the gas-phase oxidative addition Ru(tmm)(CO)2 + GeH4 → RuH(GeH3)(tmm)(CO)2, tmm: trimethylenemethane / r2SCAN-D4//ωB97X-D3(BJ) (remark: the same calculation in ωB97M-V missed its lab check on transition metals' reaction enthalpies; a species has a lower, rearranged form; the bond is only partly broken in the product) / reaction enthalpy at 298 K -106.6 kJ/mol
amorphous In-Ga oxide (In:Ga = 3:1), In atom (bonded to 6 O; 3.77 Å from the defect) at an O vacancy holding one H (charge +1; as H on metal; the missing O was bonded to 3 In and 1 Ga; nearest metals In at 2.0 Å, In at 2.4 Å, Ga at 2.5 Å, In at 2.6 Å and In at 2.8 Å) / HSE06 on r2SCAN geometries (remark: such values missed their lab check, which had only other elements; a learned potential made the glass; includes a lasting rearrangement of the glass; the sign means little, as η is near 1) / quadrupole coupling C_Q of ¹¹⁵In -172 MHz
bare silicon (111) in the adatom and rest-atom (2×2) reconstruction, O atom (bonded to C, and to Si of the surface) of intact adsorbed acetic acid, θ = 0.65 nm⁻² / r2SCAN+rVV10 (remark: the real surface's full reconstruction is left out; at best metastable, as a reacted form is lower; a bond of the surface opens) / bond length O-C 1.43 Å / bond length O-Si (to the surface) 1.66 Å / height above the adsorbate-free surface's top heavy atom 1.0 Å
amorphous Ga-Zn oxide (Ga:Zn = 5:1), H atom (neighbours Ga at 1.59 Å (which has 3 O), Ga at 1.74 Å (4 O); nearest O at 2.32 and 2.47 Å) at an O vacancy with two H 2.7 and 4.2 Å away (charge +2; as one H on metal and a hydroxyl; the missing O was bonded to 3 Ga; the metals nearest to the vacant site are Ga at 2.0 Å, Ga at 2.1 Å, Ga at 2.4 Å, Ga at 2.8 Å and Ga at 3.4 Å) / HSE06 on r2SCAN geometries (remark: such values missed their lab check, which had only other elements; a learned potential made the glass) / quadrupole coupling C_Q of ²H 0.108 MHz / field-gradient asymmetry η 0.18
Ir(111) (clean surface), Ti atom (bonded to 4 O) of intact adsorbed Ti(OiPr)4, θ = 0.63 nm⁻² / r2SCAN+rVV10 / shortest bond length Ti-O 1.79 Å / longest bond length Ti-O 1.87 Å / height above the adsorbate-free surface's top heavy atom 2.6 Å
Cl interstitial defect in a low-density amorphous InGaZnO4 network (5.24 g cm⁻³), site-averaged value / HSE (remark: a learned potential made the glass; not checked against measurements; a lower hop is often missed; one hop doesn't show how mobile it is) / lowest single-hop barrier (charge -1, Cl moves to another place) 0.64 eV
fluorinated monoclinic ZrO2(-111) surface at a F coverage of 18.0 nm⁻², reaction Zr* + 4 F* + 3 Htfac(g) → Zr vacancy + ZrF(tfac)3(g) + 3 HF(g) (tfac = trifluoroacetylacetonate) at a top Zr atom (originally bonded to 6 F; already out on the surface, 6.4 Å from its lattice site), reconstructed surface, 1.33 nm² cell / r2SCAN+rVV10 (remark: this method missed its lab check on which materials etch; the surface has many rebuilt forms, and lower ones may exist; the surface is metastable, as it has a lower form) / overall reaction energy per atom removed 2.20 eV
RuAl(110) with a terrace Br coverage of 1.0 nm⁻², etch step *AlBr2 + *Br → AlBr3(g) (the Al is an adatom, and takes Br from the terrace), in-plane supercell area: 1.00 nm2 / rev-vdW-DF2//r2SCAN+rVV10 (remark: not checked against measurements; its electronic state is in doubt; r2SCAN+rVV10's magnetism here may be an artefact; the initial surface has a lower form) / reaction energy (to the separated products) 2.86 eV / reaction energy (to the adsorbed product in its lowest form found) 0.05 eV
gaseous MgC17H33NO3 in the saturated vapor over solid Mg2(thd)2(dmamp)2, molecular crystal, sp. gr. P-1, Z(primitive) = 1 / r2SCAN+rVV10//rev-vdW-DF2 (remark: the same calculation in rev-vdW-DF2 missed its lab check on differences between like compounds; melting and decomposition are ignored; a very soft mode may overstate the entropy and pressure) / mole fraction (at the temperature where the vapor pressure is 1 Torr) 2.3e-07
α-cristobalite SiO2(101) surface with 4.9 single silanol groups per nm², C atom (in C13H17O4Zr; bonded to 3 H and O) of the adsorbed product of the step O-Zr(MeCp)2(OMe)* + O3 → O-Zr(MeCp)(OMe)(MeCpO3)* (earlier: Zr(MeCp)2Me(OMe) binds at O-H and loses Me as CH4), θ = 0.61 nm⁻² / HSE06 ΔSCF on r2SCAN+rVV10 geometries (remark: its lab check passed, but had no case like this; the product may have lower forms) / core-level C 1s binding energy (from the vacuum level of the adsorbate-free surface, calibrated to one measured line) 292.39 eV
hydroxylated m-HfO2(-111) surface (OH coverage: 2.3 nm⁻² terminal, 2.3 nm⁻² bridging), band of the Hf-O stretch of OH bonded to Ga and Hf (mixed with the Ga-O stretch of OH bonded to Ga and Hf; one mode per cell) at the reacting site after the step O-H* + GaEt3 → O-GaEt2* + C2H6, slab model with a cell area of 1.3 nm² / rev-vdW-DF2 (remark: not checked against measurements; the product may have lower forms; less sure, as it couples to atoms that were held) / infrared intensity (per cell, field normal to the surface) 5.3 km/mol
bare tetragonal SrTiO3(001), SrO-ended, ordered monolayer of the amine C10H6F17N (R-NH2 → RNH2*, R = 1H,1H,2H,2H-perfluorodecyl), 2.2 molecules per nm², 2 per cell / BEEF-vdW on rev-vdW-DF2 geometries (remark: this kind of calculation missed its lab check; such changes were mostly too negative) / change in work function on coating (the step in the vacuum level, with no band bending) -0.26 eV
wurtzite AlN (No. 186), lithium-hafnium pair (Li_Al–Hf_Al), charge +1, spin 1, about Cs symmetry, nucleus: N with 3 Al at 1.89 to 1.91 Å and 1 Li at 2.14 Å, with the most spin, mean of 2 alike / HSE / isotropic ¹⁴N hyperfine coupling a 9.83 MHz / axial ¹⁴N hyperfine coupling b (A∥ = a + 2b) 17.8 MHz / quadrupole coupling eQVzz/h of ¹⁴N 5.70 MHz / field-gradient asymmetry η 0.01 / net spin on the atom (in its Voronoi cell) 0.762 electrons / net s spin on the atom (in its PAW sphere) 0.017 electrons
product complex of the gas-phase ligand exchange YCp3 + AlCl3 → YCp2Cl + AlCpCl2, S = 0 / r2SCAN-D4//ωB97X-D3(BJ) (remark: not checked against measurements) / enthalpy at 298 K relative to the separated reactants -135.0 kJ/mol
Ga monomer on bare GaAs(110) / transition-state theory on rev-vdW-DF2 with r2SCAN+rVV10's prefactor (remark: the same calculation in r2SCAN+rVV10 missed its lab check on barriers) / rate per path of hopping in the second easiest direction (25 °C) 35000 s⁻¹ / rate per path of hopping in the second easiest direction (100 °C) 1.2e+06 s⁻¹ / rate per path of hopping in the second easiest direction (250 °C) 7.3e+07 s⁻¹ / rate per path of hopping in the second easiest direction (400 °C) 7e+08 s⁻¹
the reaction 1/2 [Cu(Me-amd)]2(g) + 1/4 O3(g) → Cu(s) + 3/4 HMe-amd(g) + 1/4 CH3NC(CH3)NCO(g) + 1/4 O2(g), HMe-amd: N,N'-dimethylacetamidine, Me-amd: N,N'-dimethylacetamidinate / rev-vdW-DF2 (remark: this method missed its lab check, putting depositions too far uphill) / electronic reaction energy -1.13 eV / reaction free energy with each gas at 1 bar (200 °C) -1.60 eV / reaction free energy with each gas at 1 bar (300 °C) -1.70 eV / reaction free energy with each gas at 1 bar (400 °C) -1.79 eV